Calculated properties

Calculations on the gas-phase dissociative ionization e⁻ + SiF3(NMe2) → SiF2(NMe2) + F⁺ + 2 e⁻ with ωB97M-V//ωB97X-D3(BJ) (remark: not checked against measurements) yield a thermochemical threshold at 0 K of 24.42 eV.
With DFT-LDA, we obtain for antipolar Pbca HfO2 co-doped with 12.5% Y on the cation sublattice and 6.25% F on the anion sublattice (stress-free, Hf28Y4O60F4 SQS supercell, one configuration) (remark: not checked against measurements) a shortest axis of the pseudocubic unit cell of 5.002 Å, a b_pc (a_pc ≤ b_pc ≤ c_pc) of 5.057 Å and a max(a_pc, b_pc, c_pc) of 5.201 Å.